Calculated properties

compound & space group & case & functional & remark & result \\
\hline
O2* splitting into 2 O* on Ir(111) precovered with 1.9 hfac per nm² & - & 1.61 nm² cell, hfac: hexafluoroacetylacetonate & RPBE//rev-vdW-DF2 & - & activation barrier relative to the adsorbed reactant 0.12 eV; reverse activation barrier from the separately adsorbed products 2.25 eV \\
a-In–Ga–Zn–O with cation ratio In:Ga:Zn = 5:1:3 & - & Zn atom (neighbours O at 1.87, 1.87 and 1.98 Å; nearest metal In at 3.12 Å; 2.34 Å from the defect) at an O vacancy (charge +2; the missing O was bonded to 1 In and 3 Zn; nearest metals Zn at 2.2 Å, In at 2.2 Å, Zn at 2.3 Å, Zn at 2.3 Å and In at 2.8 Å) & LAK ΔSCF on r²SCAN geometries & not checked against measurements; a learned potential made the glass; without the cell's charged background, about 0.2 eV higher per unit of positive charge & Zn 2p core-level binding energy shift relative to the Zn average in the defect-free film 0.67 eV \\
product complex of the gas-phase protolysis Cu(P(CH3)3)Cp + HCl → Cu(P(CH3)3)Cl + CpH & - & total electron spin 0 & PBE0-D3(BJ)//ωB97X-D3(BJ) & not checked against measurements & enthalpy at 298 K with respect to the infinitely separated reactants -95.6 kJ/mol \\
β-ZrF4(100) with one extra ZrF4 unit & - & reaction Zr* + F* + Hacnac(g) → Zr(acnac)* + HF(g) (acnac = 4-iminopent-2-en-2-olate) at the added Zr atom (originally bonded to 6 F), simulation cell with a 1.54 nm² cross-section parallel to the surface & HSE06-D3(BJ)//r²SCAN+rVV10 & not checked against measurements & ligand uptake energy (negative = exothermic) -0.82 eV \\
scandium and vanadium co-doped tetragonal-phase Hf0.5Zr0.5O2 (P42/nmc), at 9.38% and 9.38% of cation sites, respectively & - & fully relaxed Hf13Zr13Sc3V3O64 supercell, one special quasi-random structure & r²SCAN+rVV10 & the tetragonal cell is distorted, and is tetragonal only on average & density 7.537 g/cm3; effective frequency of the polar phonons 234 cm^-1 \\
reaction CuH* → Cu* + H* on Al/Cu-terminated θ-CuAl2(101) & - & - & RPBE//rev-vdW-DF2 & this method puts whole depositions too far uphill & ΔE_rxn (species adsorbed separately) -0.19 eV \\
low-density SiO2 glass & - & reaction Si-O + NH3 → Si-NH2 + H-O of one molecule with one Si-O bond, lowest value found among bonds of this type & rev-vdW-DF2 on r²SCAN+rVV10 geometries & the same calculation in r2SCAN+rVV10 missed its lab check on reaction energies; the glass is a bond-switching model & overall reaction energy from the free gas molecule and guest-free glass to the product (negative if downhill) -0.04 eV \\
a 3-atom Mn cluster on Al(111) & - & lowest form found, unreacted with the surface & GGA-PBEsol & the same calculation in r2SCAN+rVV10 missed its lab check & average adatom–adatom binding energy per atom of the cluster, isolated-adatom reference (positive = attractive) 0.66 eV; mean adsorption energy per atom relative to free atoms (positive = exothermic) 3.17 eV \\
single Ga adatom on the Pt(100) surface & - & - & GGA-PBEsol & the same calculation in r2SCAN+rVV10 missed its lab check on metal adatoms & adsorption energy relative to the free atom (negative = bound) -5.366 eV \\
the reaction SiCH3* + H* → CH4* + Si* on Ni/Si-terminated NiSi(010) (axes b < a < c) & - & - & harmonic transition-state theory on RPBE//rev-vdW-DF2 & - & log10 k_fwd (s⁻¹ per site, unit coverages) at 200 °C -7.9; log10 k_fwd (s⁻¹ per site, unit coverages) at 300 °C -4.3; log10 k_fwd (s⁻¹ per site, unit coverages) at 400 °C -1.7; log10 of the reverse rate constant in s⁻¹ at 300 °C, per site at unit coverages -2.4 \\
Mg diffusion along the Σ9 (114)[1-10] symmetric tilt grain boundary in bcc Mo & - & - & r²SCAN & this method missed its lab check & migration energy of the Mg–vacancy pair on Mo sites along [1-10] 2.44 eV; migration energy of the Mg–vacancy pair on Mo sites along [22-1] 2.58 eV; Mg interstitial(cy) migration barrier along [22-1] 2.16 eV \\
Ta2N & P-3m1 & randomly distributed substitutional F on N sites, N-site fraction 9%, overall site fraction 3.0/100 & GGA-PBEsol & many defects may have changed form on relaxing & minimum F–F nearest-neighbor distance 2.20 angstrom; minimum F–N nearest-neighbor distance 2.59 angstrom; minimum F–Ta nearest-neighbor distance 2.03 angstrom; minimum N–N nearest-neighbor distance 2.96 angstrom; minimum N–Ta nearest-neighbor distance 2.09 angstrom; minimum Ta–Ta nearest-neighbor distance 2.66 angstrom \\
HfCp2Cl2 adsorbed on Hf/N-terminated HfN(100) & - & - & detailed balance with unit sticking on rev-vdW-DF2 & this method missed its lab check on binding energies & log10 k_des (s⁻¹) at 200 °C -0.9; log10 k_des (s⁻¹) at 300 °C 2.2; log10 k_des (s⁻¹) at 400 °C 4.4 \\
first intermediate in the aqueous cleavage of the Si-H bond of Si(SiH3)F2-H (a cluster model of silicon) by acid hydrolysis with H3O⁺ & - & 3 further explicit waters, etchant at 1 mol/L, associative path; at this point: adduct & ωB97M-V/SMD//B3LYP-D4 & - & Wiberg bond order between the central Si and the leaving H 0.88; charge of the central Si in Knizia's intrinsic atomic orbital scheme 1.32 e; leaving-hydrogen IAO charge -0.20 e; bond order (Wiberg) of the new Si–O linkage 0.25 \\
the reaction SiClI2* → SiClI* + I* on Si-terminated HfSi(210) (axes b < c < a) & - & - & rev-vdW-DF2 & this method missed its lab check & activation barrier relative to the adsorbed reactant 0.06 eV \\
SnO2 (amorphous) & - & one Ne atom, at one cell's bottleneck, in a ring of 4 Sn and 4 O atoms, centred 1.66 Å from the nearest atom of the undisturbed glass, closest contact Ne to O 2.08 Å & r²SCAN+rVV10 & not checked against measurements; a learned potential made the glass; bonds of the glass change & Ea for permeation (highest transition state on the easiest route through the glass vs. the free gas) 2.70 eV; ETS − E_min for diffusion (TS: highest point of the easiest path through the glass, min: lowest-energy site) 2.17 eV; zero-point energy correction to the permeation barrier 0.05 eV \\
La substituted at the Cu position in non-crystalline Cu50Ta50 & - & site-averaged & r²SCAN & this method missed its lab check; a learned potential made the glass; some hops differ from the host atom's; only 1 site gave a value; sites were chosen for an easy hop of the host's atom & relative activation energy for vacancy hopping vs Cu (barrier difference less binding) -0.84 eV \\
a-In–Ga–Zn–O with cation ratio In:Ga:Zn = 1:2:1 & - & O atom (neighbours Zn at 1.96 Å (which has 4 O), Ga at 1.97 Å (5 O), Ga at 1.97 Å (5 O); 2.56 Å from the defect) at an O vacancy holding one H (charge +1; as H on metal; the missing O was bonded to 1 In and 2 Zn; nearest metals Zn at 1.9 Å, In at 1.9 Å, Zn at 1.9 Å, Ga at 3.5 Å and Ga at 3.7 Å) & r²SCAN ΔSCF & not checked against measurements; a learned potential made the glass; includes a lasting rearrangement of the glass; without the cell's charged background, about 0.2 eV higher per unit of positive charge & O 1s core-level binding energy shift relative to the O average in the defect-free film -0.03 eV \\
2H-AlN & - & C substituting for N adjacent to Ca substituting for Al, charge +1, spin 1/2, about Cs symmetry, nucleus: Ca with 3 N at 2.17 to 2.23 Å and 1 C at 2.31 Å, part of the defect, 2.23 Å from the atom with the most spin & PBEsol on HSE06 geometries & this charge is never the stable one; rough, as it's sensitive to the k-mesh; the isotropic part lacks core polarization & A_iso(⁴³Ca) 10.4 MHz; anisotropic ⁴³Ca hyperfine constant b (A∥ = a + 2b) -7.54 MHz \\
substitution of C6H5N3 for H2O in aqueous [Hg(H2O)6]²⁺ to form [Hg(C6H5N3)(H2O)5]²⁺ & - & ligand, in any protonation state: benzotriazole & ωB97M-V/SMD//B3LYP-D4 with no outer waters & this method missed its lab check; the method's mean absolute error on like measurements is 9.3 log units & log10 K_assoc at T = 25 °C 2.4; standard molar Gibbs energy of reaction at 25 °C -13.6 kJ/mol \\
single S adatom on the Hf(0001) surface & - & - & GGA-PBEsol & - & shortest distance to an Hf atom at the transition state of the lowest-barrier hop 2.45 angstrom; elevation above the unadsorbed surface's outermost atom at the activated state of the easiest hop 1.71 angstrom; adatom spin moment magnitude (Hirshfeld) at the lowest-barrier hopping saddle point 0.00 Bohr magnetons \\
reaction Al(CH3)2Cl* → Al(CH3)Cl* + CH3* on Al/Ni-terminated NiAl(110) precovered with 3.0 (EtCp) per nm² & - & 1.64 nm² of surface per periodic cell & optB88-vdW//rev-vdW-DF2 & the same calculation in rev-vdW-DF2 missed its lab check on clean surfaces' barriers; it may split as it lands & activation barrier relative to the adsorbed reactant 1.60 eV \\
AlAs & F-43m & Zn on Al's site at the As core of the 90° Shockley partial, Burgers vector 1/6⟨112⟩, line along ⟨110⟩, glide plane (111), core structure: glide set, with the double-period reconstruction, one defect per 16.1 Å of line & dielectric-dependent r²SCAN hybrid on r²SCAN geometries & the same calculation in r2SCAN missed its lab check in Si; includes the potential of a charged line, which depends on the cell & dislocation binding energy of the defect with charge -1, positive if attractive 0.69 eV \\
the reaction MoO2Br2* → MoOBr2* + O* on Si-terminated tetragonal MoSi2(112) precovered with 12.1 O per nm² & - & 1.24 nm² cell & optB88-vdW//rev-vdW-DF2 & the same calculation in rev-vdW-DF2 missed its lab check on clean surfaces' barriers; the layer has a lower arrangement that the search missed; the surface itself rearranges; may include a further rebuilding of the surface; any barrier to entering the layer is left out; only an estimate, as no saddle converged & ETS − E(gas-phase reactant) -1.08 eV \\